Simulation summary

Formula; Space group; System; measured; Method; Remark; Formation energy from the elements [eV/atom]
NiCuK2F6; P4/mbm, #127; -; -; r²SCAN+U; -; -2.54
GaAu2Ba6; Fmmm, #69; -; -; r²SCAN+rVV10; -; -0.47
rock-salt SmS; -; 4f in valence; formation enthalpy -431 kJ/mol (cubic, 298 K); r²SCAN+U; -; -2.43
half-Heusler HfNiSn; F-43m; -; -; MS2; -; -0.66
MnFe2Al3; Pmmm; -; -; DFT (r2SCAN); -; -0.27
IrNiSrBa; R3m, #160; -; -; r²SCAN+rVV10; -; -0.16
Ti2O2F3; Cc, #9; -; -; r²SCAN+U; -; -3.50
Mo3Sb7; Im-3m; -; -; AM05; -; -0.06
Pu2N2Se; P-3m1, #164; -; -; DFT (r2SCAN); -; -1.70
V2Li2SeS3; P3m1, #156; -; -; DFT (r2SCAN); -; -1.27
Ba2P; Cmce, #64; -; -; r²SCAN+rVV10; -; -1.03
NiMoAsO; Pmmn, #59; -; -; DFT (r2SCAN); -; -0.60
Ba3NS; C2/c, #15; -; -; r²SCAN+rVV10; -; -1.28
BiSn2Sr5; I4/mcm, #140; -; -; DFT (r2SCAN); -; -0.88
rhombohedral SbI3; R-3, #148; -; formation enthalpy -100.4 kJ/mol (hexagonal, 298 K); revTPSS; it relaxed far from the starting structure; -0.35
orthorhombic ZnSb; Pbca; -; formation enthalpy -3.6 kcal/mol (298 K); rVV10; -; -0.03